First-principles data

Within harmonic transition-state theory on optB88-vdW//rev-vdW-DF2, the reaction Mo(CH2CHCH2)Cp(CO)2* → Mo(CH2CHCH2)(CO)2* + (Cp)* on Mo(321) precovered with 1.8 CH2CHCH2 per nm² (surface cell area 1.67 nm²) (remark: the same calculation in rev-vdW-DF2 missed its lab check on clean surfaces' barriers; the layer rearranges into a higher form than its reference, and a lower one may exist; the search may have missed a lower arrangement of the layer; may be too fast, as any rise to the separated fragments isn't counted) is found to have a log10 of the reactive sticking coefficient at 300 °C, neglecting site blocking by the layer of 0.0.
Within HISS, a Si dangling bond (backed by one Ge, one O and one Si) with P in place of the Si near the interface of SiO2 on Si0.5Ge0.5(001) strained to Si (0.7 angstroms inside the Si₀.₅Ge₀.₅ from interface 2) (remark: one site in one model; shallow levels aren't counted) is found to have a stable charge state q for EF anywhere in the Si₀.₅Ge₀.₅ band gap of 0.00 e.
The band of the Si-O stretch of O bonded to Ga and Si (mixed with the Ga-O stretch of O bonded to Ga and Si; one mode per cell) at the reacting site before the step O-H* + O-SiMe2(NMe2)* → (O)2SiMe2* + HNMe2 (earlier: SiMe2(NMe2)2 binds at O-H and loses NMe2 as HNMe2) on amorphous InGaZnO₄ surface carrying 6.9 × 10¹⁴ OH/cm² (cell area 1.2 nm²) was studied in r2SCAN+rVV10 (remark: not checked against measurements; one small patch, and a learned potential made the glass), where its IR intensity per cell with the field normal to the surface equals 59 km/mol.
Substitutional vanadium on the tungsten site in W₂C [No. 162] was studied in RPBE on r2SCAN geometries (remark: not checked against measurements), where its defect formation energy of dissolved V, chemical potentials fixed by bulk V and bulk W equals -1.03 eV.
Within ωB97M-V/SMD//B3LYP-D4, the second transition state in the aqueous cleavage of the Si-O bond of Si(OH)3-OSi(NH2)3 (a cluster model of silicon oxynitride) by HF2⁻ (3 further explicit waters, etchant at 1 mol/L, associative path; at this point: Si-O breaks) is found to have a Wiberg bond index (WBI) for the Si-O bond to the departing group of 0.21, a central Si atomic charge (IAO) of 1.93 e and an IAO partial charge of the leaving oxygen atom of -1.05 e.
Ni(tmeda)Cl₂(ads) + AlH₃(ads) → Ni(tmeda)Cl(ads) + AlH₃Cl(ads) on NiAl(100) with Al termination (tmeda: tetramethylethylenediamine) was studied in optB88-vdW//rev-vdW-DF2 (remark: the same calculation in rev-vdW-DF2 missed its lab check), where its Ea relative to separately adsorbed reactants equals 0.52 eV.
An O atom (bonded to 2 In and 1 Zn at 1.99 to 2.09 Å) in amorphous ternary oxide containing indium and zinc in a mole ratio of 5 to 1 (pristine, quenched model 3) was studied in DFT-r2SCAN (remark: such values missed their lab check; a learned potential made the glass), where its ¹⁷O quadrupolar coupling constant C_Q equals 3.60 MHz and its EFG asymmetry parameter η equals 0.58.
A Si atom (bonded to H and 3 C) of intact adsorbed SiHMe3 on clean Ge(100)-p(2×2) with buckled dimers (surface coverage 0.78 nm⁻²) was studied in HSE06 ΔSCF on r2SCAN+rVV10 geometries (remark: its lab check passed, but had no case like this), where its binding energy Eb of the silicon 2p3/2 level with respect to the vacuum level of the surface without adsorbates (calibrated to one measured line) equals 105.63 eV.